Computed values

V₅C₂ (C2/c) by DFT-r2SCAN → stiffness coefficient c44 142 GPa, stiffness coefficient c55 114 GPa, stiffness coefficient c66 96.4 GPa, stiffness coefficient c15 3.6 GPa, stiffness coefficient c25 14.9 GPa, stiffness coefficient c35 -9.2 GPa
Ca₃Cu₂In₃ (C2/m) by DFT-r2SCAN → stiffness coefficient c11 68.1 GPa, stiffness coefficient c12 52.1 GPa, stiffness coefficient c13 16.0 GPa, stiffness coefficient c22 68.4 GPa, stiffness coefficient c23 29.7 GPa, stiffness coefficient c33 66.4 GPa
La₂Ag₁₅In₂ (R3̄m) by DFT-r2SCAN → mean Bader atomic volume of lanthanum 23.9 Å³, mean Bader atomic volume of silver 19.6 Å³, mean Bader atomic volume of indium 21.6 Å³
C₆H₄Cl₂CuN₂ (P2₁/c) by DFT-HSE06 → largest magnitude of the magnetisation integrated over one Cu-centred atomic sphere 0.68 μ_B, largest magnitude of the magnetisation integrated over one Cl-centred atomic sphere 0.12 μ_B
YRh₅Sb₂ (Immm) by DFT-r2SCAN → Im ε_inter at ħω = 0.5 eV 71, Im ε_inter at ħω = 0.75 eV 37, Im ε_inter at ħω = 1 eV 33, Im ε_inter at ħω = 1.25 eV 35, Im ε_inter at ħω = 1.5 eV 35, Im ε_inter at ħω = 2 eV 27
SrLaAuTe₃ (Cmcm) by r2SCAN+rVV10 → B/G ratio 3.49, longitudinal sound velocity vL 2.83 km/s, shear-wave speed cs 1.29 km/s, mean sound velocity vm 1.45 km/s, T_Debye 136 K, minimum phonon thermal conductivity 0.30 W/m·K
La2Zn2Ga (Cmmm) by DFT-r2SCAN → ε′(633 nm) -2.9, imaginary part of the relative permittivity at 633 nm 20
Ba2PbNpO6 (C2/m) by r2SCAN+U → energy above the convex hull 25 meV/atom, density 7.77 g/cm^3